{"compound": "PdNiGeSi", "system": "(100) thin film, ca. 8 Å thick, in the ordered crystal's own setting", "method": "DFT-PBE", "workfunction [eV]": 4.58}
{"compound": "Mo2CoS4", "space_group": "C2/m", "method": "PET-OMat-S (machine-learned potential)", "E_f [eV per atom]": -0.62}
{"compound": "ordered WS1.5Se0.5", "space_group": "Pm", "system": "2D sheet, thickness of 2 layers", "method": "vdW-DF-cx", "remark": "doubtful", "IP [eV]": 5.04}
{"compound": "WSTe", "space_group": "P3m1", "method": "PBE+D3(BJ)", "lattice parameter along the a axis [angstrom]": 3.320, "unit cell dimension c [angstrom]": 25.89}
{"compound": "HfTi2N3", "space_group": "P2/m", "method": "MACE-MPA-0 (machine-learned potential)", "E_f [eV per atom]": -1.78}
{"compound": "anhydrite (CaSO4)", "system": "(001) face, 3.5-Å-thick slab", "method": "DFT-r2SCAN", "average nearest-neighbor distance ⟨dNN⟩ [angstrom]": 1.633, "extent of the slab's atomic coordinates along the surface normal [angstrom]": 2.379, "smallest interatomic separation [angstrom]": 1.469}
{"compound": "2H graphite (C)", "system": "neutral O in an interstitial position (O(i)), supercell size: 48 atoms", "method": "DFT-HSE06", "theoretical energy gap between occupied and unoccupied states [eV]": 0.163}
{"compound": "Co4Pd3", "space_group": "C2/m", "system": "(100) surface, 15.6 Å film", "method": "DFT-PBEsol", "workfunction [eV]": 4.77}
{"compound": "ordered In0.6Ga0.4As(010)", "space_group": "Cm", "system": "4.2-Å-thick slab", "method": "DFT-PBE", "IP [eV]": 5.14}
{"compound": "monoclinic In2Ge2O7(110)", "system": "15.9-Å-thick slab", "method": "HSE06@PBE", "EA [eV]": 5.66}
{"compound": "ordered NiP0.5As0.5", "space_group": "P-6m2", "method": "DFT-PBEsol", "compression modulus [GPa]": 168}
{"compound": "ordered Sn0.75Si0.25", "space_group": "Fmm2", "method": "DFT-PBEsol", "remark": "doubtful: it includes the strain energy of another functional's geometry", "E_f [eV per atom]": 0.17}
{"compound": "GeBiSbTe4", "space_group": "R3m", "method": "rev-vdW-DF2", "theoretical widest band gap in the vicinity of the Fermi level [eV]": 0.345, "theoretical energy gap between occupied and unoccupied states [eV]": 0.345, "lab value": "GeBiSbTe4 (trigonal, R-3m): band gap 0.2 eV"}
{"compound": "SnGe5N8", "space_group": "R-3m", "system": "Ga substituting for Ge (4-fold site), 10% Ga", "method": "DFT-PBE", "lattice parameter along the a axis [angstrom]": 5.988, "unit cell dimension c [angstrom]": 14.76, "mean dopant-site bond length (CN = 4) [angstrom]": 1.988, "ΔV/V (per-atom volumes) [%]": 0.713}
{"compound": "ordered Mg0.25Cd0.75O", "space_group": "Amm2", "method": "DFT-PBEsol", "remark": "doubtful: the gap is so narrow that the bands may be inverted", "electron band mass [m₀]": 0.11}
{"compound": "ordered InP0.5As0.5", "space_group": "P3m1", "method": "DFT-PBE", "lattice parameter along the a axis [angstrom]": 4.285, "unit cell dimension c [angstrom]": 7.045, "D_calc [g cm⁻³]": 4.973, "average nearest-neighbor distance ⟨dNN⟩ [angstrom]": 2.610, "smallest interatomic separation [angstrom]": 2.591}
{"compound": "Na3AsS2Se2", "space_group": "P21", "method": "PET-OMAD-S (machine-learned potential)", "E_f [eV per atom]": -0.72}
{"compound": "α-Ga2O3(0001)", "system": "4.5-Å-thick slab", "method": "DFT-PBEsol", "EA [eV]": 3.81, "lab value": "Ga2O3 (C2/m): electron affinity 4 eV (approximate)"}
{"compound": "CoNiSi2", "space_group": "P4/mmm", "method": "DFT-PBE", "electronic density of states near the Fermi level (within about 0.2 eV) [states/eV per atom]": 0.528, "average band velocity magnitude at EF [10⁵ m/s]": 4.097}
{"compound": "Y3NiPd2Al3", "space_group": "P-6", "method": "MACE-MPA-0 (machine-learned potential)", "V/N [Å3/atom]": 19.8}
{"compound": "TiPtSe3Te", "system": "2D sheet", "method": "WC", "remark": "doubtful", "workfunction [eV]": 4.56}
{"compound": "WVS4", "space_group": "C2/m", "system": "2D sheet, thickness of 4 layers", "method": "PBE+D3(BJ)", "workfunction [eV]": 5.89}
{"compound": "CaH2", "space_group": "Fm-3m", "system": "(110) surface, 5.7 Å film", "method": "DFT-PBEsol", "EA [eV]": 1.84}
{"compound": "Li2AlBS4", "space_group": "I-4", "method": "PET-OMAD-S (machine-learned potential)", "shear modulus (VRH average) [GPa]": 24.45, "Young's modulus (Voigt–Reuss–Hill average) [GPa]": 64.04, "highest zone-center phonon frequency of the computed cell [cm⁻¹]": 632.5, "excess enthalpy over a mechanical mixture of I-42d LiBS2 and I-42d LiAlS2 [meV/atom]": 23.95, "ν (Hill average)": 0.309, "longitudinal sound speed in the polycrystalline material [km s⁻¹]": 6.369}